compound; symmetry; system; observed; functional; result
Sc-Mn-Pb compound ScMnPb; P4/nmm, No. 129; -; -; r²SCAN+rVV10; "D(E) averaged from about 0.4 eV below to about 0.4 eV above EF 0.473 states/eV per atom; spin polarisation near the Fermi level -40.27 %; maximum local spin moment 4.130 Bohr magnetons"
tantalum molybdenum nitride TaMoN; P4/nmm, No. 129; (110) facet, slab thickness = 8.7 Å; -; r2SCAN meta-GGA; D(E) averaged from about 0.2 eV below to about 0.2 eV above EF 0.422 states/eV per atom
Pd2NiTe6; P-31m; (10-10) surface, 11.9 Å film; -; r2SCAN meta-GGA; specific surface energy 0.6 J m⁻²
Nb₂PtS₄Se₂; C2/m, No. 12; -; -; r²SCAN+rVV10; "cell parameter a 12.25 Å; b 3.312 Å; lattice parameter c 9.968 Å"
Al₄C₃NTi₈; P2/m, No. 10; neutral Al monovacancy (VAl) (site 2 of 2), supercell of 32 atoms; -; r2SCAN meta-GGA; "mean radial shift ⟨Δr⟩ of the defect's first neighbours (negative if inward) 0.003 Å; maximum host-atom displacement 0.031 Å"
lithium gallium sulfide LiGaS₂; I4̄2d, No. 122; -; -; GGA-PBEsol; bulk modulus B0 48 GPa
Au-Al compound Au₅Al; P6̄2m, No. 189; neutral Al monovacancy (VAl), supercell of 36 atoms; -; HSE06 hybrid DFT; D(E) averaged from about 0.4 eV below to about 0.4 eV above EF 0.261 states/eV per atom
barium tin oxide BaSnO₃; R3̄c, No. 167; -; BaSnO3 (perovskite, Pm-3m): band gap = 3.1 eV; HSE06 hybrid DFT; calculated band gap 2.6 eV
VW; Imma; (001) surface, 13.0 Å film; -; GGA-PBEsol; D(E) averaged from about 0.2 eV below to about 0.2 eV above EF 0.934 states/eV per atom
SrCaCu4O6; Pmm2; -; -; vdW-DF2; D(E) averaged from about 0.4 eV below to about 0.4 eV above EF 0.298 states/eV per atom
hafnium vanadium oxide HfVO₄; C2/m, No. 12; -; -; HSE06 hybrid DFT; total magnetic moment per atom 0.2 μB/atom
barium palladium copper antimonide BaPdCuSb₂; P4/nmm, No. 129; -; -; DFT-LDA; D(E) averaged from about 0.4 eV below to about 0.4 eV above EF 0.401 states/eV per atom